Simulation summary

| Formula | Space group | Method | Remark | ΔH$_{mix}$ relative to BaZrO$_{3}$ (Pm$\bar{3}$m) and BaTiO$_{3}$ (Pm$\bar{3}$m) [meV atom⁻¹] |
|---|---|---|---|---|
| ordered BaZr$_{0.5}$Ti$_{0.5}$O$_{3}$ | Fm$\bar{3}$m, No. 225 | optB88-vdW | doubtful: the cell and its end members may not have kept one structure | -2.466 |